harmonic transition-state theory on RPBE//rev-vdW-DF2 run on the reaction Pt(MeCp)(CH3)* → Pt(CH3)* + (MeCp)* on Pt(111) finished: log10 of the forward rate constant in s⁻¹ (200 °C) = 7.6, log10 of the forward rate constant in s⁻¹ (300 °C) = 8.6, log10 of the forward rate constant in s⁻¹ (400 °C) = 9.3, log10 of the backward rate constant in s⁻¹ (300 °C, per site at unit coverages) = 6.3
harmonic transition-state theory on r2SCAN+rVV10//rev-vdW-DF2 run on C–C scission C2(a) → 2 C(a) on the Ir(111) slab (remark: the same calculation in rev-vdW-DF2 missed its lab check on barriers) finished: log10 of the forward rate constant in s⁻¹ (200 °C) = 2.8, log10 of the forward rate constant in s⁻¹ (300 °C) = 4.5, log10 of the forward rate constant in s⁻¹ (400 °C) = 5.8, log10 of the backward rate constant in s⁻¹ (300 °C, per site at unit coverages) = -4.5
harmonic transition-state theory on RPBE//rev-vdW-DF2 run on dissociation of adsorbed SiH2F2 into adsorbed SiHF2 and H on Mo(321) (remark: it probably has a faster way to split) finished: log10 of the forward rate constant in s⁻¹ (200 °C) = 12.8, log10 of the forward rate constant in s⁻¹ (300 °C) = 12.8, log10 of the forward rate constant in s⁻¹ (400 °C) = 12.8, log10 of the backward rate constant in s⁻¹ (300 °C, per site at unit coverages) = 6.3, log10 of the reaction probability per collision from the gas (300 °C) = 0.0
harmonic transition-state theory on r2SCAN+rVV10//rev-vdW-DF2 run on the reaction Ta(CH3)3Cl* + AlH(CH3)2Cl* → TaH(CH3)3Cl* + Al(CH3)2Cl* on Al-terminated Al3Ta(110) (remark: the same calculation in rev-vdW-DF2 missed its lab check on barriers) finished: log10 of the forward rate constant in s⁻¹ (200 °C, per site at unit coverages) = 1.0, log10 of the forward rate constant in s⁻¹ (300 °C, per site at unit coverages) = 2.9, log10 of the forward rate constant in s⁻¹ (400 °C, per site at unit coverages) = 4.1, log10 of the backward rate constant in s⁻¹ (300 °C, per site at unit coverages) = 1.7